HSE06 predicts that the (001) surface of ThPo2Br2 (space group C2/m) (13.5 Å film) (remark: doubtful: the gap is so narrow that the bands may be crossed or inverted) has a theoretical E_g^dir of 0.272 eV. vdW-DF3-opt1 predicts that the RbK2I3(100) surface (space group Immm, #71) (t_film = 10.0 Å) has a theoretical E_g^dir of 3.384 eV. HSE06 gives the ordered In0.75Ga0.25P0.25Sb0.75(010) surface (space group Cm, #8) (t_film = 8.8 Å) a theoretical E_g^dir of 1.521 eV. HSE12s gives the Na2Cu2ZrS4(001) surface (space group C2/m, #12) (t_film = 13.0 Å) a theoretical E_g^dir of 1.003 eV.